Calculated properties

When N in place of O close to the boundary between an amorphous Al2O3 film and the underlying bixbyite-structure In2O3(001) (at a depth of 7.2 Å from interface 1 in bixbyite In2O3) is calculated with HSE06 hybrid DFT (remark: one site in one model; shallow levels aren't counted; includes a wider rearrangement of the stack), the net charge of the most stable defect state at E_F − E_V = 0 in bixbyite In2O3 is 3 e and the charge state of lowest formation energy with E_F at the CBM of In2O3 in the bixbyite structure is -1 e.